DFT results

## Cu6CrO8 in P-1
r²SCAN results
largest local moment: 2.13 Bohr magnetons
spontaneous magnetization: 0.00 T
energy by which FM order is favored over the best competing order: -7 meV per magnetic atom

## Ba4Fe4O11 in P1
r2SCAN+U results
formation energy: -2.27 eV per atom